First-principles data

compound; symmetry; case; theory; result
YP5; P21/m; +0.8% uniaxial strain along [010]; PBEsol; "strain energy 0.584 meV per atom; applied uniaxial stress (σ > 0 for tension) 1.199 GPa"
VGa intermetallic; Cmcm; +1.5% isotropic strain within the (001) plane; CHGNet 0.3.0 (machine-learned potential); "strain energy 1.997 meV per atom; average in-plane stress (tensile positive) 1.476 GPa"